First-principles data

| formula | space group | system | functional | remark | result |
|---|---|---|---|---|---|
| BiIn3S6 | P21/m | (010) surface, 5.8 Å film | HSE06 | doubtful: it includes the strain energy of another functional's geometry | surface energy 0.6 J/m² |
| In6P5As | Pm | Si incorporated on the P sublattice (site 2 of 5), 1-in-10 replacement | PBEsol | doubtful | net spin moment of the cell 0.165 μB; largest spin moment on one atom 0.028 μB |
| bismuth trifluoride | Pnma | (100) slab, 13.0-Å-thick slab | HSE06 | - | calculated band gap 5.8 eV |
| KAs2 | C2/m | (110) slab, 13.7-Å-thick slab | LDA | - | ionization energy 4.0 eV |